Calculated properties

SnIn2ZnAs4 (space group I-42m), cell parameters taken from ZnIn2SnP4 by MGGAC => calculated bandgap energy 1.55 eV
Ti4HfS10 (space group C2/m), +0.8% (001) biaxial strain by r²SCAN+rVV10 => calculated bandgap energy 0.35 eV
Co4RhTa (space group F-43m) by HSE06 hybrid DFT => calculated bandgap energy 0.00 eV
Al2Ge2O7 (space group C2/m) by WC => calculated bandgap energy 3.83 eV